Computed values

Sr$_{2}$Ca$_{2}$Bi$_{2}$O in I4/mmm
functional: r²SCAN+rVV10 shifted to the HSE06 gap
ordinary refractive index at 589 nm: 3.43
RI at 589 nm (along c): 3.34

VSb$_{3}$(PO$_{4}$)$_{6}$ in R3
functional: r²SCAN+U
shortest P–O distance: 1.49 Å
shortest Sb–O distance: 1.95 Å
shortest V–O distance: 1.99 Å

Ra$_{2}$NBr in R-3m
functional: r²SCAN+rVV10 shifted to the HSE06 gap
ordinary refractive index at 589 nm: 2.44
RI at 589 nm (along c): 2.42

CaAgAl in Pnma
functional: r²SCAN
⟨V$_{Bader}$⟩(Ca): 14.6 Å³
⟨V$_{Bader}$⟩(Ag): 32.1 Å³
⟨V$_{Bader}$⟩(Al): 19.5 Å³

Fe$_{2}$(C$_{2}$O$_{4}$)(HPO$_{4}$)$_{2}$·4H$_{2}$O in P2$_{1}$/c
functional: r²SCAN+U+rVV10
formation energy per atom: -1.53 eV atom⁻¹

MgHfPdAg in F-43m
functional: r²SCAN
volume per atom: 17.8 Å³ per atom

La$_{5}$RuGe$_{2}$ in Pbam
functional: r²SCAN
shortest La–Ru distance: 2.70 Å
shortest La–Ge distance: 3.18 Å

Ni$_{4}$Cu$_{3}$Sn in Pmma
functional: r²SCAN
unscreened Drude plasma energy: 4.32 eV
minimum unscreened plasma energy over polarizations: 4.08 eV
energy of the lowest-lying plasmon: 13.92 eV
−Re(ε)/Im(ε) at a wavelength of 633 nm: 0.47
solar absorptivity of the opaque material: 36 %
daylight transmittance of a 10 nm film: 29 %